compound & case & functional & remark & harmonic wavenumber [cm-1] \\
\hline
Si(100)-(2×1) with the dangling bond of each dimer atom saturated by H & gain peak (mostly the rock of CH3 bonded to N) in the infrared difference spectrum (after less before, reacting groups only, field normal to the surface, 20 cm-1 line width) of the step Si-H* + Hf(NEtMe)4 → Si-Hf(NEtMe)3* + HNEtMe, 1.2 nm² supercell & r2SCAN+rVV10 & the product may have lower forms & 1242 \\
alpha-cristobalite SiO$_{2}$ (101) surface carrying 4.9 × 10¹⁴ single silanols/cm² & loss peak (mostly the bend of OH bonded to Hf and Si) in the infrared difference spectrum (after less before, reacting groups only, field normal to the surface, 20 cm-1 line width) of the step O-HfCl3* + NH3 → O-HfCl2(NH2)* + HCl (earlier: HfCl4 binds at O-H and loses Cl as HCl), 1.6 nm² supercell & r2SCAN+rVV10 & such values missed their lab check in r2SCAN+rVV10; the product may have lower forms & 1130 \\